{"formula": "NH2 adlayer on the Si-terminated NbSi2(10-12) surface", "case": "1.53 nm² cell", "xc": "rev-vdW-DF2", "remark": "not checked against measurements; the surface itself rearranges", "average formation energy per adsorbate at a coverage of 7.8 nm⁻², relative to gas-phase NH3 and H2 [eV]": -0.78, "average formation energy per adsorbate at a coverage of 9.8 nm⁻², relative to gas-phase NH3 and H2 [eV]": -0.65, "average formation energy per adsorbate at a coverage of 11.7 nm⁻², relative to gas-phase NH3 and H2 [eV]": -0.50, "average formation energy per adsorbate at a coverage of 13.7 nm⁻², relative to gas-phase NH3 and H2 [eV]": -0.40}
{"formula": "CN* on Ru(10-15)", "case": "1.35 nm² cell", "xc": "r2SCAN+rVV10//rev-vdW-DF2", "remark": "lies above a mixture of thinner and denser layers in rev-vdW-DF2", "average formation energy per adsorbate at a coverage of 10.3 nm⁻², relative to gas-phase CH4, NH3 and H2 [eV]": 2.23}
{"formula": "atomic Si overlayer on the Co-Si co-terminated (110) face of CoSi2", "case": "1.21 nm² cell", "xc": "r2SCAN+rVV10//rev-vdW-DF2", "remark": "not checked against measurements; at best metastable in rev-vdW-DF2", "average formation energy per adsorbate at a coverage of 16.5 nm⁻², relative to gas-phase SiH4 and H2 [eV]": -0.24}
{"formula": "an adlayer of CH3C on Si-terminated NiSi2(111)", "case": "1.15 nm² cell", "xc": "RPBE//rev-vdW-DF2", "remark": "not checked against measurements; the surface itself rearranges; lies above a mixture of thinner and denser layers in rev-vdW-DF2", "average formation energy per adsorbate at a coverage of 3.5 nm⁻², relative to gas-phase CH4 and H2 [eV]": 3.10}
{"formula": "EtCp adlayer on Ni/Si-terminated NiSi(111)", "case": "1.16 nm² cell", "xc": "rev-vdW-DF2", "remark": "not checked against measurements", "average formation energy per adsorbate at a coverage of 0.9 nm⁻², relative to gas-phase CH4 and H2 [eV]": 5.17, "average formation energy per adsorbate at a coverage of 1.7 nm⁻², relative to gas-phase CH4 and H2 [eV]": 5.24, "average formation energy per adsorbate at a coverage of 2.6 nm⁻², relative to gas-phase CH4 and H2 [eV]": 5.26, "average formation energy per adsorbate at a coverage of 3.5 nm⁻², relative to gas-phase CH4 and H2 [eV]": 5.91, "average formation energy per adsorbate at a coverage of 4.3 nm⁻², relative to gas-phase CH4 and H2 [eV]": 6.45}
{"formula": "BH* on Mo(110)", "case": "1.12 nm² cell", "xc": "rev-vdW-DF2", "remark": "lies above a mixture of thinner and denser layers in rev-vdW-DF2", "average formation energy per adsorbate at a coverage of 2.7 nm⁻², relative to gas-phase BH3 and H2 [eV]": -1.92, "average formation energy per adsorbate at a coverage of 15.2 nm⁻², relative to gas-phase BH3 and H2 [eV]": -1.81}
{"formula": "an adlayer of Cp on Ir(111)", "case": "1.61 nm² cell", "xc": "r2SCAN+rVV10//rev-vdW-DF2", "remark": "not checked against measurements", "average formation energy per adsorbate at a coverage of 4.3 nm⁻², relative to gas-phase CH4 and H2 [eV]": 5.53}
{"formula": "F-adsorbed PtSi(011) (Si termination, axis order b < a < c)", "case": "1.58 nm² cell", "xc": "RPBE//rev-vdW-DF2", "remark": "not checked against measurements; the surface itself rearranges; at best metastable in rev-vdW-DF2; may be far too high, as forms that rebuild the surface were set aside", "ΔEf per adsorbate at 11.4 nm^-2 vs. F2(g), mean [eV]": -3.39}
{"formula": "CH2CHCH2 adsorbed on Al/Co-terminated CoAl(110)", "case": "0.91 nm² cell", "xc": "r2SCAN+rVV10//rev-vdW-DF2", "remark": "not checked against measurements; the slab's lower magnetic state isn't used", "average formation energy per adsorbate at a coverage of 1.1 nm⁻², relative to gas-phase CH4 and H2 [eV]": 2.15, "average formation energy per adsorbate at a coverage of 2.2 nm⁻², relative to gas-phase CH4 and H2 [eV]": 2.13, "average formation energy per adsorbate at a coverage of 3.3 nm⁻², relative to gas-phase CH4 and H2 [eV]": 2.18, "average formation energy per adsorbate at a coverage of 6.6 nm⁻², relative to gas-phase CH4 and H2 [eV]": 3.25}
{"formula": "adsorption layer of CH3O on the (210) facet of TiSi (silicon termination, cell edges b < c < a)", "case": "0.97 nm² cell", "xc": "optB88-vdW//rev-vdW-DF2", "remark": "not checked against measurements", "average formation energy per adsorbate at a coverage of 1.0 nm⁻², relative to gas-phase CH4, H2O and H2 [eV]": -0.26, "average formation energy per adsorbate at a coverage of 2.1 nm⁻², relative to gas-phase CH4, H2O and H2 [eV]": -0.28, "average formation energy per adsorbate at a coverage of 3.1 nm⁻², relative to gas-phase CH4, H2O and H2 [eV]": -0.25, "average formation energy per adsorbate at a coverage of 4.1 nm⁻², relative to gas-phase CH4, H2O and H2 [eV]": -0.25, "average formation energy per adsorbate at a coverage of 6.2 nm⁻², relative to gas-phase CH4, H2O and H2 [eV]": -0.14, "average formation energy per adsorbate at a coverage of 8.2 nm⁻², relative to gas-phase CH4, H2O and H2 [eV]": 0.00}
{"formula": "an adlayer of WCp on W(110)", "case": "1.78 nm² cell", "xc": "r2SCAN+rVV10//rev-vdW-DF2", "remark": "not checked against measurements; lies above a mixture of thinner and denser layers in rev-vdW-DF2", "ΔEf per adsorbate at 1.1 nm^-2 vs. W(s), CH4(g), H2(g), mean [eV]": 5.01}
{"formula": "an adlayer of TiCp on Si-terminated C54-TiSi2(111)", "case": "1.82 nm² cell", "xc": "RPBE//rev-vdW-DF2", "remark": "not checked against measurements; a forced packing, past saturation", "ΔEf per adsorbate at 4.4 nm^-2 vs. Ti(s), CH4(g), H2(g), mean [eV]": 5.84}
{"formula": "H-covered tetragonal MoSi2(112) surface with Si termination (atomic H adlayer)", "case": "1.24 nm² cell", "xc": "r2SCAN+rVV10//rev-vdW-DF2", "remark": "not checked against measurements; the surface itself rearranges", "ΔEf per adsorbate at 14.5 nm^-2 vs. H2(g), mean [eV]": -0.22, "ΔEf per adsorbate at 16.9 nm^-2 vs. H2(g), mean [eV]": -0.17, "ΔEf per adsorbate at 19.4 nm^-2 vs. H2(g), mean [eV]": -0.14}
{"formula": "an adlayer of CN on Al/Sc-terminated Al3Sc(111)", "case": "1.16 nm² cell", "xc": "optB88-vdW//rev-vdW-DF2", "remark": "not checked against measurements; lies above a mixture of thinner and denser layers in rev-vdW-DF2", "average formation energy per adsorbate at a coverage of 3.4 nm⁻², relative to gas-phase CH4, NH3 and H2 [eV]": 1.92}
{"formula": "atomic I overlayer on the Al-terminated γ-TiAl(110) surface", "case": "1.37 nm² cell", "xc": "r2SCAN+rVV10//rev-vdW-DF2", "remark": "not checked against measurements; the surface itself rearranges; at best metastable in rev-vdW-DF2; lies above a mixture of thinner and denser layers in rev-vdW-DF2; the slab's lower magnetic state isn't used", "ΔEf per adsorbate at 5.8 nm^-2 vs. I2(g), mean [eV]": -1.54}
{"formula": "layer of P adatoms on the Al-terminated (001) surface of θ-phase CuAl2", "case": "1.46 nm² cell", "xc": "optB88-vdW//rev-vdW-DF2", "remark": "not checked against measurements", "average formation energy per adsorbate at a coverage of 0.7 nm⁻², relative to gas-phase PH3 and H2 [eV]": -1.52}
{"formula": "CN adlayer on the Si-terminated TaSi2(10-12) surface", "case": "1.53 nm² cell", "xc": "rev-vdW-DF2", "remark": "not checked against measurements; the surface itself rearranges", "average formation energy per adsorbate at a coverage of 5.2 nm⁻², relative to gas-phase CH4, NH3 and H2 [eV]": 2.11}
{"formula": "an adlayer of SiH on Si-terminated ZrSi2(021) (axes c < a < b)", "case": "0.92 nm² cell", "xc": "RPBE//rev-vdW-DF2", "remark": "not checked against measurements", "average formation energy per adsorbate at a coverage of 1.1 nm⁻², relative to gas-phase SiH4 and H2 [eV]": -0.48, "average formation energy per adsorbate at a coverage of 6.6 nm⁻², relative to gas-phase SiH4 and H2 [eV]": -0.25, "average formation energy per adsorbate at a coverage of 8.7 nm⁻², relative to gas-phase SiH4 and H2 [eV]": -0.11, "average formation energy per adsorbate at a coverage of 10.9 nm⁻², relative to gas-phase SiH4 and H2 [eV]": 0.03}
{"formula": "an adlayer of C2H5 on Co(0001)", "case": "0.85 nm² cell", "xc": "r2SCAN+rVV10//rev-vdW-DF2", "remark": "not checked against measurements; its magnetic state may differ from rev-vdW-DF2's", "average formation energy per adsorbate at a coverage of 4.7 nm⁻², relative to gas-phase CH4 and H2 [eV]": 1.13, "average formation energy per adsorbate at a coverage of 5.9 nm⁻², relative to gas-phase CH4 and H2 [eV]": 1.23, "average formation energy per adsorbate at a coverage of 8.2 nm⁻², relative to gas-phase CH4 and H2 [eV]": 1.53, "average formation energy per adsorbate at a coverage of 9.4 nm⁻², relative to gas-phase CH4 and H2 [eV]": 1.78}
{"formula": "CN adlayer on the Al-terminated Al3Ti(110) surface", "case": "1.4 nm² cell", "xc": "optB88-vdW//rev-vdW-DF2", "remark": "not checked against measurements; the surface itself rearranges", "average formation energy per adsorbate at a coverage of 2.9 nm⁻², relative to gas-phase CH4, NH3 and H2 [eV]": 1.65, "average formation energy per adsorbate at a coverage of 4.3 nm⁻², relative to gas-phase CH4, NH3 and H2 [eV]": 1.66}
{"formula": "adsorbed layer of iodine atoms on the N termination of epsilon-TaN(10-11)", "case": "1.12 nm² cell", "xc": "r2SCAN+rVV10//rev-vdW-DF2", "remark": "not checked against measurements", "ΔEf per adsorbate at 6.3 nm^-2 vs. I2(g), mean [eV]": -2.20}
{"formula": "an adlayer of OH on Si-terminated MnP-type RhSi(011) (axes b < a < c)", "case": "1.58 nm² cell", "xc": "optB88-vdW//rev-vdW-DF2", "remark": "not checked against measurements; the surface itself rearranges; at best metastable in rev-vdW-DF2", "average formation energy per adsorbate at a coverage of 13.9 nm⁻², relative to gas-phase H2O and H2 [eV]": -0.73}
{"formula": "atomic P adlayer on Rh(211)", "case": "1.07 nm² cell", "xc": "RPBE//rev-vdW-DF2", "average formation energy per adsorbate at a coverage of 0.9 nm⁻², relative to gas-phase PH3 and H2 [eV]": -2.42, "average formation energy per adsorbate at a coverage of 3.7 nm⁻², relative to gas-phase PH3 and H2 [eV]": -2.28, "average formation energy per adsorbate at a coverage of 5.6 nm⁻², relative to gas-phase PH3 and H2 [eV]": -2.10, "average formation energy per adsorbate at a coverage of 7.5 nm⁻², relative to gas-phase PH3 and H2 [eV]": -1.85, "average formation energy per adsorbate at a coverage of 9.4 nm⁻², relative to gas-phase PH3 and H2 [eV]": -1.57, "average formation energy per adsorbate at a coverage of 11.2 nm⁻², relative to gas-phase PH3 and H2 [eV]": -1.32}
{"formula": "CHC adlayer on the Si-terminated IrSi(011) surface (axes b < a < c)", "case": "1.57 nm² cell", "xc": "r2SCAN+rVV10//rev-vdW-DF2", "remark": "not checked against measurements; the surface itself rearranges; a forced packing, past saturation", "average formation energy per adsorbate at a coverage of 12.7 nm⁻², relative to gas-phase CH4 and H2 [eV]": 4.57}